DFT results

cubic CoIn4 [Im-3m, no. 229] by r2SCAN+rVV10 -> formation energy 0.01 eV/atom
orthorhombic Y4Au3Ge [Amm2, no. 38] by DFT (r2SCAN) -> formation energy -0.95 eV/atom